Simulation summary

formula	symmetry	method	elastic Debye temperature θ_D [K]
RhLaH₆	R3̄m	GGA-PBEsol	455.3
ZnGeO₃ (zinc metagermanate)	Amm2	SOGGA	402.8
Cd₂Ge₃O₈	C2/m	GGA-PBEsol	423.7
AlSc₄SiNO₈	P2₁/c	GGA-PBEsol	632.2
PbZnOTe	P63mc	GGA-PBEsol	200.3
Sr₂AsI	R3̄m	GGA-PBEsol	202.7
YLaSbP	R3m	GGA-PBEsol	288.1
MgBa₅	C2/m	HSE	118.3
PtNiSi₂	Pmc2₁	r²SCAN	439.1
CdGeTeO₆	P312	r²SCAN	454.7
Ru4Co2NiAl7	C2/m	GGA-PBEsol	579.7
MnIrCoSn	F-43m	r²SCAN	334.3
ZnSr₂GeN	P2₁/m	HSE	293.8
Ca2Ag	I4/mmm	PET-OMAD-S (machine-learned potential)	212.6
InAl4P4As	Imm2	SevenNet-l3i5 (machine-learned potential)	400.8
YInHf2O7	Imma	GGA-PBEsol	456.6